Calculations on R3m InGaZnO₄ with 11.1% of the Zn atoms replaced by W (1.4×10²¹ cm⁻³) (Ga and Zn ordered into separate layers, periodic C1h impurity centers in the neutral charge state, lattice vectors from r2SCAN before doping, SOC off) with LAK on r2SCAN geometries (remark: the same calculation in HSE06 missed its lab check) yield a c-axis optical effective mass of the undoped host at the same electron density in the rigid-band approximation of 0.957 m₀ and a rigid-band optical mass m*_opt perpendicular to c of the undoped crystal at matched electron density of 0.535 m₀.
With r2SCAN+rVV10, we obtain for CH₂-for-S substitution in a suspended 2H-WS₂ monolayer a stable charge state at midgap Fermi level of 0.00 e.